Computed values

Crystal, Space group, Method, Result
C₄S₃Cl₄, P1̄, r²SCAN+rVV10 shifted to the HSE06 gap, refractive index at long wavelengths 2.00; electronic permittivity 3.99; refractive index at 589 nm 2.09; birefringence at long wavelengths 0.292; birefringence at 589 nm 0.383; Abbe number 13
CH₄AgClN₂S, Pbca, r²SCAN+rVV10 shifted to the HSE06 gap, refractive index at long wavelengths 1.93; electronic permittivity 3.73; refractive index at 589 nm 1.99; birefringence at long wavelengths 0.188; birefringence at 589 nm 0.210; Abbe number 23
Cs₂CuNbS₄, Fddd, r²SCAN+rVV10 shifted to the HSE06 gap, refractive index at long wavelengths 2.18; electronic permittivity 4.74; refractive index at 589 nm 2.32; birefringence at long wavelengths 0.224; birefringence at 589 nm 0.278; Abbe number 9.7
SnP₃O₉, P312, r²SCAN shifted to the HSE06 gap, refractive index at long wavelengths 1.56; electronic permittivity 2.45; refractive index at 589 nm 1.58; birefringence at long wavelengths 0.048; birefringence at 589 nm 0.053; Abbe number 45
Sr₃ZnSi₂, P2₁/c, r²SCAN shifted to the HSE06 gap, refractive index at long wavelengths 3.40; electronic permittivity 11.5; refractive index at 589 nm 3.57; birefringence at long wavelengths 0.591; birefringence at 589 nm 0.258; onset of direct absorption at 1 per μm 1.11 eV
Rb₄OsN₃, P1̄, r²SCAN+rVV10 shifted to the HSE06 gap, refractive index at long wavelengths 2.10; electronic permittivity 4.40; refractive index at 589 nm 1.93; birefringence at long wavelengths 0.202; birefringence at 589 nm 0.445; onset of direct absorption at 1 per μm 1.24 eV
La3BeInS7, P63, r²SCAN shifted to the HSE06 gap, refractive index at long wavelengths 2.52; electronic permittivity 6.34; refractive index at 589 nm 2.68; birefringence at long wavelengths 0.008; birefringence at 589 nm 0.017; onset of direct absorption at 1 per μm 2.71 eV
Y₂MgPdO₆, R3̄, r²SCAN shifted to the HSE06 gap, refractive index at long wavelengths 2.21; electronic permittivity 4.90; refractive index at 589 nm 2.30; birefringence at long wavelengths 0.021; birefringence at 589 nm 0.015; Abbe number 19
KSbOSe, Cc, r²SCAN+rVV10 shifted to the HSE06 gap, refractive index at long wavelengths 2.27; electronic permittivity 5.15; refractive index at 589 nm 2.46; birefringence at long wavelengths 0.245; birefringence at 589 nm 0.344; onset of direct absorption at 1 per μm 2.73 eV
Na₂Ca₃I₈, C2/m, r²SCAN+rVV10 shifted to the HSE06 gap, refractive index at long wavelengths 1.88; electronic permittivity 3.54; refractive index at 589 nm 1.93; birefringence at long wavelengths 0.008; birefringence at 589 nm 0.008; Abbe number 25
Li₃Ni₄O₈, C2/m, r²SCAN+U shifted to the HSE06 gap, refractive index at long wavelengths 2.48; electronic permittivity 6.16; refractive index at 589 nm 2.83; birefringence at long wavelengths 0.471; birefringence at 589 nm 0.526; onset of direct absorption at 1 per μm 2.26 eV
Tl₂CaUSe₄, P2/m, r²SCAN+rVV10 shifted to the HSE06 gap, refractive index at long wavelengths 2.54; electronic permittivity 6.47; refractive index at 589 nm 2.74; birefringence at long wavelengths 0.114; birefringence at 589 nm 0.126; onset of direct absorption at 1 per μm 2.39 eV
NaCaNpCl₆, P3̄1c, r²SCAN+rVV10 shifted to the HSE06 gap, refractive index at long wavelengths 1.68; electronic permittivity 2.81; refractive index at 589 nm 1.70; birefringence at long wavelengths 0.049; birefringence at 589 nm 0.056; Abbe number 43
Na₆O(AsO₄)Br, F4̄3m, r²SCAN shifted to the HSE06 gap, refractive index at long wavelengths 1.59; electronic permittivity 2.52; refractive index at 589 nm 1.61; Abbe number 29; onset of direct absorption at 1 per μm 3.65 eV; calculated onset above band gap 0.07 eV
LiMn₃Al₂O₆(OH)₆, C2/m, r²SCAN+U+rVV10 shifted to the HSE06 gap, refractive index at long wavelengths 1.95; electronic permittivity 3.81; refractive index at 589 nm 2.02; birefringence at long wavelengths 0.216; birefringence at 589 nm 0.268; onset of direct absorption at 1 per μm 2.67 eV
Na₃LiBe₂F₈, P2₁/c, r²SCAN shifted to the HSE06 gap, refractive index at long wavelengths 1.33; electronic permittivity 1.78; refractive index at 589 nm 1.34; birefringence at long wavelengths 0.002; birefringence at 589 nm 0.002; Abbe number 130
FrTl₂Cl₃, I4/mmm, r²SCAN+rVV10 shifted to the HSE06 gap, refractive index at long wavelengths 1.89; electronic permittivity 3.57; refractive index at 589 nm 1.95; birefringence at long wavelengths 0.023; birefringence at 589 nm 0.022; Abbe number 21
Mn₂PtS₆, C2/m, r²SCAN+rVV10 shifted to the HSE06 gap, refractive index at long wavelengths 3.64; electronic permittivity 13.3; refractive index at 589 nm 4.17; birefringence at long wavelengths 0.767; birefringence at 589 nm 1.486; onset of direct absorption at 1 per μm 1.41 eV
CsThSe2F, P21/m, r²SCAN+rVV10 shifted to the HSE06 gap, refractive index at long wavelengths 2.09; electronic permittivity 4.35; refractive index at 589 nm 2.19; birefringence at long wavelengths 0.282; birefringence at 589 nm 0.353; Abbe number 13
KCe(NH₂)₄, C2/c, r²SCAN shifted to the HSE06 gap, refractive index at long wavelengths 1.61; electronic permittivity 2.60; refractive index at 589 nm 1.63; birefringence at long wavelengths 0.026; birefringence at 589 nm 0.032; onset of direct absorption at 1 per μm 3.32 eV
RbLiInF₅, C2/c, r²SCAN shifted to the HSE06 gap, refractive index at long wavelengths 1.41; electronic permittivity 1.98; refractive index at 589 nm 1.41; birefringence at long wavelengths 0.013; birefringence at 589 nm 0.014; Abbe number 88
TlPt₂S₃, R3̄m, r²SCAN+rVV10 shifted to the HSE06 gap, refractive index at long wavelengths 3.45; electronic permittivity 11.9; refractive index at 589 nm 5.08; birefringence at long wavelengths 0.251; birefringence at 589 nm 0.775; onset of direct absorption at 1 per μm 1.61 eV
CsScSe₂, R3̄m, r²SCAN+rVV10 shifted to the HSE06 gap, refractive index at long wavelengths 2.43; electronic permittivity 5.91; refractive index at 589 nm 2.65; birefringence at long wavelengths 0.113; birefringence at 589 nm 0.189; onset of direct absorption at 1 per μm 2.94 eV
CaRh₂P₂, P3₂21, r²SCAN shifted to the HSE06 gap, refractive index at long wavelengths 5.55; electronic permittivity 30.8; refractive index at 589 nm 3.90; birefringence at long wavelengths 0.556; birefringence at 589 nm 1.564; onset of direct absorption at 1 per μm 0.70 eV
GdPSe3S, P-1, r²SCAN+rVV10 shifted to the HSE06 gap, refractive index at long wavelengths 2.51; electronic permittivity 6.30; refractive index at 589 nm 2.70; birefringence at long wavelengths 0.183; birefringence at 589 nm 0.214; onset of direct absorption at 1 per μm 2.74 eV
Nb₃Br₇Cl, P3m1, r²SCAN+rVV10 shifted to the HSE06 gap, refractive index at long wavelengths 2.68; electronic permittivity 7.19; refractive index at 589 nm 2.30; birefringence at long wavelengths 0.525; birefringence at 589 nm 0.027; onset of direct absorption at 1 per μm 1.26 eV
Cs₂Sr₂BiSb, P4mm, r²SCAN shifted to the HSE06 gap + spin-orbit coupling, refractive index at long wavelengths 2.53; electronic permittivity 6.42; refractive index at 589 nm 3.23; birefringence at long wavelengths 0.015; birefringence at 589 nm 0.040; onset of direct absorption at 1 per μm 1.74 eV
C₁₀H₁₀CuN₆O₆, P1̄, r²SCAN+rVV10 shifted to the HSE06 gap, refractive index at long wavelengths 1.70; electronic permittivity 2.90; refractive index at 589 nm 1.74; birefringence at long wavelengths 0.189; birefringence at 589 nm 0.214; Abbe number 26
Pd₂OCl₂ (palladium(II) oxide chloride), I4₁/amd, r²SCAN shifted to the HSE06 gap, refractive index at long wavelengths 2.31; electronic permittivity 5.34; refractive index at 589 nm 2.51; birefringence at long wavelengths 0.207; birefringence at 589 nm 0.275; onset of direct absorption at 1 per μm 2.73 eV
FrOsCl₆, C2/c, r²SCAN+rVV10 shifted to the HSE06 gap, refractive index at long wavelengths 2.10; electronic permittivity 4.42; refractive index at 589 nm 2.36; birefringence at long wavelengths 0.044; birefringence at 589 nm 0.151; onset of direct absorption at 1 per μm 2.34 eV
C4H5LiO2, C2/c, r²SCAN+rVV10 shifted to the HSE06 gap, refractive index at long wavelengths 1.64; electronic permittivity 2.69; refractive index at 589 nm 1.67; birefringence at long wavelengths 0.305; birefringence at 589 nm 0.345; Abbe number 30
C₁₀H₉NO, P2₁, r²SCAN+rVV10 shifted to the HSE06 gap, refractive index at long wavelengths 1.76; electronic permittivity 3.12; refractive index at 589 nm 1.81; birefringence at long wavelengths 0.273; birefringence at 589 nm 0.318; Abbe number 22